Simulation summary

| Crystal | Symmetry | System | Method | Result |
|---|---|---|---|---|
| MgMnSiO4 | Imma | (110) surface | r²SCAN | ionisation energy 3.4 eV |
| pseudowollastonite-type SrGeO3 | - | - | AMSET (on r2SCAN's bands) | electron drift mobility in the photodiode 30.2 cm² V⁻¹ s⁻¹; μh (photodiode) 1.2 cm² V⁻¹ s⁻¹ |